formula & space group & system & theory & remark & mean electron mass [electron masses] \\
\hline
HSnPO3 & - & freestanding sheet, uniaxially strained in-plane by +0.75%, normal to a shortest lattice vector & DFT-PBEsol & doubtful & 2.55 \\
Mo4SSe7 & Pm & - & r²SCAN+D3(BJ) & doubtful & 0.64 \\